First-principles data

Y3NiRh (P2_1/m), (100) surface plane / RPBE (remark: on the second side of (100), with the saddle 0.47 eV below the gas) / dissociative adsorption barrier of gas-phase H2O (RPBE): 0.00 eV
Cu2HfSn (Fm-3m), (110) surface plane / RPBE (remark: on (110), with the saddle 0.13 eV below the gas) / dissociative adsorption barrier of gas-phase H2O (RPBE): 0.00 eV
La3Ga4 (Immm), (001) surface plane / RPBE (remark: on (001), with the saddle 0.27 eV below the gas) / dissociative adsorption barrier of gas-phase H2O (RPBE): 0.00 eV
ZrNb3C4 (R-3m), (01-18) surface plane / RPBE (remark: on (01−18), O next to Zr, H to C and Zr) / dissociative adsorption barrier of gas-phase H2O (RPBE): 0.00 eV / dissociation barrier of adsorbed H2O (RPBE): 0.37 eV / H2O dissociation TS energy (RPBE): 0.00 eV
GdCo4Sn6 (I-42m), (101) surface / RPBE (remark: on (101), with the saddle 0.35 eV below the gas) / dissociative adsorption barrier of gas-phase H2O (RPBE): 0.00 eV
Sc7As2Te2 (Imm2), (010) surface / RPBE (remark: on the Sc side of (010), with the saddle 0.54 eV below the gas) / dissociative adsorption barrier of gas-phase H2O (RPBE): 0.00 eV
ZrNbC2 (R-3m), (10-14) surface plane / RPBE (remark: on (10−14), nearest to C and Zr) / dissociative adsorption barrier of gas-phase H2O (RPBE): 0.01 eV / dissociation barrier of adsorbed H2O (RPBE): 0.40 eV / H2O dissociation TS energy (RPBE): 0.01 eV / final-state energy E_FS for H2O dissociation (adjacent fragments, RPBE): -0.59 eV
Nb3Ni (Pm-3n), (111) surface plane / RPBE (remark: on (111), with the saddle 0.29 eV below the gas) / dissociative adsorption barrier of gas-phase H2O (RPBE): 0.00 eV